{"compound": "intermetallic Hf4MnRh3", "space_group": "P4/mmm, #123", "system": "(110)-oriented surface, 11.4 Å film", "method": "HISS", "work function [eV]": 4.29}
{"compound": "MgHf2C", "space_group": "R-3m", "system": "(11-20) surface, 6.5 Å film", "method": "DFT-HSE06", "work function [eV]": 3.29}
{"compound": "Sc3PTe", "space_group": "P21/m, #11", "system": "(010)-oriented surface, 7.8 Å film", "method": "DFT-r2SCAN", "work function [eV]": 3.42}
{"compound": "AgPSe", "space_group": "Pnma, #62", "system": "(100)-oriented surface, 18.4 Å film", "method": "r2SCAN+SOC", "work function [eV]": 4.57}